Simulation summary

With PET-OMat-S (machine-learned potential), we obtain for SrB6 [Pm-3m, no. 221] a volume of 11 Å³ per atom.